DFT results

compound	system	method	remark	piezoelectrically stiffened longitudinal sound velocity along the c axis [km/s]
wurtzite GaN containing 8.33 at.% yttrium relative to total cations	(0001) film at -1% biaxial strain, one quasi-random Ga44Y4N48 cell	r²SCAN+rVV10	not checked against measurements	7.68